When Mg_Al–Cl_O in corundum (Al2O3) (charge +1, spin 1/2, about C1 symmetry, nucleus: Al with 5 O at 1.77 to 2.02 Å and 1 Cl at 2.26 Å, 2.02 Å from the atom with the most spin) is calculated with HSE06 (remark: this charge is never the stable one; the sign means little, as η is near 1), the quadrupole coupling eQVzz/h of ²⁷Al is -5.70 MHz and the field-gradient asymmetry η is 0.90.
We ran r2SCAN on o-Hf0.5Zr0.5O2 (Pca2_1) anion-codoped with N (3.12% of the anion sites) and F (3.12% of the anion sites) (stress-free, one quasi-random Hf16Zr16O60N2F2 cell, uniform polarization reversal with the polar and spacer layers swapping roles) (remark: not checked against measurements) and found that its switching barrier is 75.7 meV per formula unit, its energy of the reversed state relative to the start, with the dopants left in place is 47.6 meV per formula unit and its spontaneous polarization (half the charge switched along c) is 47.9 μC/cm².
When the gas-phase abstraction Si(CH3)3(N(CH3)2) + O → Si(CH3)3(N(CH2)(CH3)) + OH is calculated with ωB97X-D3(BJ), the reaction entropy at 298 K and 1 bar is 32.8 J/(mol K) and the zero-point contribution to the reaction enthalpy is -13.9 kJ/mol.
When Tc on Ti's site in tetragonal SrTiO3 (I4/mcm) (net spin 0 μB at charge +3 and 1 μB at charge +2) is calculated with HISS (remark: depends on the cell's size; may include a distortion of the host itself; such barriers missed their lab check, and real ones can be far lower), the Marcus capture barrier (electron capture at charge +3) is 0.88 eV, the classical capture barrier from the configuration-coordinate curves (hole capture at charge +2) is 0.01 eV and the Marcus capture barrier (hole capture at charge +2) is 0.01 eV.
When the product complex of the gas-phase protolysis Ir(Me-amd)(CO)2 + CH3OH → Ir(CH3O)(CO)2 + HMe-amd (singlet; HMe-amd: N,N'-dimethylacetamidine, Me-amd: N,N'-dimethylacetamidinate) is calculated with ωB97X-D3(BJ), the entropy at 298 K and 1 bar relative to the separated reactants is -178.9 J/(mol K) and the total Hirshfeld charge on the first reactant's atoms is 0.14 e.
When Sb on Se's site in zinc-blende ZnSe (F-43m) (charge -1, no free-carrier scattering, 1e20 defects/cm³) is calculated with r²SCAN + T-matrix and Boltzmann transport (remark: this method missed its lab check on dopants that give free carriers; the defect's scattering is probably a little low; the change in the bonds probably reaches beyond the atoms calculated), the lattice thermal conductivity at 300 K (free paths limited by boundaries to 20 nm) is 3.73 W/(m K), the lattice thermal conductivity at 300 K (free paths limited by boundaries to 100 nm) is 7.24 W/(m K) and the lattice thermal conductivity at 300 K (free paths limited by boundaries to 1000 nm) is 12.1 W/(m K).
When Ni4 on θ-TaN(0001) terminated by a full NH layer in place of the next N (lowest form found, unreacted with the surface) is calculated with r²SCAN+rVV10 (remark: this method missed its lab check; rests on an intact structure that is metastable against reacting with the surface; the program warned about an electronic state; the slab's magnetism may be an artefact; an idealized termination), the energy to detach one atom as an isolated adatom is -0.28 eV.
We ran rev-vdW-DF2 on AlH(CH3)2_ad → AlH(CH3)_ad + CH3_ad on Cl-precovered Al3Ti(110) (Al-term., 10.0 Cl_ad/nm²) (1.4 nm² cell) (remark: this method missed its lab check on clean surfaces' barriers; the surface itself rearranges; an adsorbed state may be short-lived; the layer has a lower arrangement that the search missed; may include a further rebuilding of the surface; only an estimate, as no saddle converged) and found that its activation barrier from the adsorbed reactant is 1.08 eV.
We ran DD-PBE0 on HSE06 geometries on Pt_Si–Bi_Si in diamond cubic Si (Fd-3m, No. 227) (charge 0, spin 1/2, about Cs symmetry, nucleus: Si with 4 Si at 2.35 to 2.36 Å, 5.6 Å from the atom with the most spin) (remark: the ground state is unsure) and found that its net spin on the atom (in its Voronoi cell) is 0.031 electrons.
We ran HSE06 on the V_Ti defect in rutile (TiO2) (net spin 1 μB at charge -1 and 0 μB at charge -2, in a metastable form at charge -2) (remark: one charge is never the lowest (negative U); depends on the cell's size; the host also self-traps holes; such barriers missed their lab check, and real ones can be far lower) and found that its Marcus capture barrier (hole capture at charge -2) is 0.00 eV.
When an O atom (bonded to 3 Ga; 2.80 Å from the defect) at interstitial H (charge -1; as H on metal; nearest metals Ga at 1.5 Å, Ga at 2.7 Å, Ga at 2.8 Å, Ga at 3.2 Å and Zn at 3.4 Å) in amorphous Ga-Zn-O with Ga:Zn = 5:1 is calculated with LAK on r²SCAN geometries (remark: such values missed their lab check; a learned potential made the glass; usually not the lowest form at this charge), the quadrupole coupling C_Q of ¹⁷O is 5.23 MHz.
We ran rev-vdW-DF2//r²SCAN+rVV10 on Cl2 on wurtzite ZnO(0001) hydroxylated with 5.6 bridging OH per square nanometre (coverage 0.92 per nm², reacted: split into Cl (on Zn) and Cl (on O and Zn), 1 Cl-Cl bond opened) (remark: not checked against measurements; the slab has an unscreened polarization field; other products may be lower) and found that its reactive adsorption energy from the gas (negative if exothermic) is -2.00 eV.
We ran ωB97X-D3(BJ) on the transition state of the gas-phase protolysis SiHI2N(CH3)2 + HI → SiI3N(CH3)2 + H2 (singlet path) and found that its Si-H distance (breaking bond) is 1.73 Å, its Si-H Mayer bond order (breaking bond) is 0.38, its H-I distance (breaking bond) is 2.07 Å, its H-I Mayer bond order (breaking bond) is 0.26, its Si-I distance (forming bond) is 2.97 Å and its Si-I Mayer bond order (forming bond) is 0.56.
We ran LAK ΔSCF on r²SCAN geometries on a Zn atom (neighbours O at 1.90, 1.90 and 1.94 Å; H at 1.84 Å; nearest metal Ga at 2.92 Å; 1.84 Å from the defect) at an O vacancy holding two H (charge +2; as one H on metal and a hydroxyl; the missing O was bonded to 1 In and 2 Zn; nearest metals Zn at 1.9 Å, Zn at 2.0 Å, In at 2.1 Å, In at 3.3 Å and Ga at 3.4 Å) in amorphous multicomponent oxide with In, Ga and Zn cations in a mole ratio of 3:1:2 (remark: not checked against measurements; a learned potential made the glass; without the cell's charged background, about 0.2 eV higher per unit of positive charge) and found that its core-level Zn 2p binding-energy shift (relative to its element's mean in the defect-free film) is 0.45 eV.
We ran r²SCAN+rVV10 on the band of the C-H stretch of CH2 bonded to C and N (the lower in wavenumber of 2 such; 3 modes per cell) at the reacting site after the step O-H* + Hf(NEt2)4 → O-Hf(NEt2)3* + HNEt2 on α-cristobalite SiO2(101) with 4.9 single silanols per nm² (1.6 nm² cell) (remark: the product may have lower forms) and found that its mean length of the stretching bonds is 1.104 Å and its Cartesian force constant between the bond's two atoms (along the bond) is 26.6 eV/Å².
When polar orthorhombic HfO2 (space group Pca2_1) with 3.12% of the cations replaced by Ba and 3.12% by Mo (stress-free, one quasi-random Hf30BaMoO64 cell) is calculated with r2SCAN (remark: not checked against measurements), the lattice constant a is 5.280 Å, the lattice constant b is 5.056 Å and the lattice constant c is 5.089 Å.